First-principles data

Ru2Ga3 in I4/mmm (+0.75% uniaxial strain along [100]) was studied in HISS, where its theoretical bandgap energy equals 0.00 eV.

Within HSE06 hybrid DFT, ordered Ba0.5Sr0.5AuGaSn2 in No. 38 is found to have a theoretical bandgap energy of 0.00 eV.

Within DFT (PBEsol), In5AlP6 in No. 25 is found to have a theoretical bandgap energy of 0.88 eV.

Within HSE06 hybrid DFT, Ta3Pd2 in I4/mmm (+2% biaxial strain in the (001) plane) is found to have a theoretical bandgap energy of 0.00 eV.